Computed values

formula	system	method	remark	closest O(ads)–Ru(surf) contact [angstrom]	d(O–O) in the adsorbate [angstrom]
O$_2$* on C$_2$H$_5$-precovered Ru(0001), 5.9 C$_2$H$_5$ nm⁻²	1.02 nm² of surface per periodic cell	rev-vdW-DF2	an adsorbed state may be short-lived	1.97	1.50